a-In-Zn-O (cation ratio In:Zn = 1:5), Zn atom (bonded to 4 O; 3.08 Å from the defect) at an O vacancy holding two H (charge 0; as two H on metals; the missing O was bonded to 3 In; nearest metals In at 2.0 Å, In at 2.3 Å, In at 2.8 Å, Zn at 3.5 Å and Zn at 3.6 Å)
functional: DFT-r2SCAN
remark: such values missed their lab check; a learned potential made the glass
C_Q(⁶⁷Zn): 27.8 MHz
quadrupole asymmetry parameter η: 0.43

amorphous InGaZnO4 of low density (4.75 g/cm³), Zn atom (bonded to 4 O at 1.82 to 2.17 Å), defect-free, quenched sample 8
functional: HSE06 on r²SCAN geometries
remark: such values missed their lab check; a learned potential made the glass
C_Q(⁶⁷Zn): -37.2 MHz

a-In–Ga–Zn–O with cation ratio In:Ga:Zn = 1:1:2, Zn atom (bonded to 4 O; 3.55 Å from the defect) at interstitial H (charge +1; as a hydroxyl; nearest metals Zn at 2.4 Å, Zn at 2.6 Å, Zn at 2.9 Å, In at 2.9 Å and In at 3.4 Å)
functional: HSE06 on r²SCAN geometries
remark: such values missed their lab check; a learned potential made the glass
C_Q(⁶⁷Zn): 28.2 MHz

a-In-Zn-O (cation ratio In:Zn = 1:3), Zn atom (bonded to 4 O; 2.79 Å from the defect) at interstitial H (charge +1; as a hydroxyl; nearest metals Zn at 2.3 Å, Zn at 2.4 Å, Zn at 2.5 Å, Zn at 2.6 Å and Zn at 2.7 Å)
functional: LAK on r²SCAN geometries
remark: such values missed their lab check; a learned potential made the glass
C_Q(⁶⁷Zn): 15.1 MHz

amorphous In-Ga-Zn oxide (In:Ga:Zn = 1:3:6), Zn atom (bonded to 3 O; to 5 O without the defect; 2.23 Å from the defect) at an O vacancy (charge +2; the missing O was bonded to 1 Ga and 3 Zn; nearest metals Zn at 2.2 Å, Ga at 2.5 Å, Zn at 2.6 Å, Zn at 2.7 Å and Zn at 3.4 Å)
functional: LAK on r²SCAN geometries
remark: such values missed their lab check; a learned potential made the glass
C_Q(⁶⁷Zn): 48.3 MHz